First-principles data

According to hybrid DFT (HSE06), O vacancy with added S near the amorphous Al2O3/amorphous InGaZnO4 interface (in the amorphous InGaZnO4, 0.7 Å away from interface 2) (remark: one site in one model; the passivant doesn't stay bonded at the defect; its depth differs with its charge; this method missed its lab check) has an isotropic 33S hyperfine parameter at the most spin-polarized atom in charge state +5 of 32.9 MHz.